Calculated properties

amorphous Si26Ge5Se56S13 / r2SCAN+rVV10 (remark: a learned potential made the glass) / harmonic heat capacity at 500 K: 0.401 J g⁻¹ K⁻¹ / harmonic heat capacity at 600 K: 0.407 J g⁻¹ K⁻¹
amorphous SiO2-La2O3 (molar ratio 82.4:17.6) / HSE06 (remark: a learned potential made the glass) / computed gap with tail states: 5.968 eV